Task: estimate the LDA result for LaLiCdAs2 (P3m1) (+1.5% biaxial strain in the (0001) plane).
Answer: hole effective mass (harmonic mean over directions) 0.228 m_0

Task: estimate the vdW-DF result for cesium hexafluoronickelate(IV) (#225).
Answer: calculated bandgap energy 1.6 eV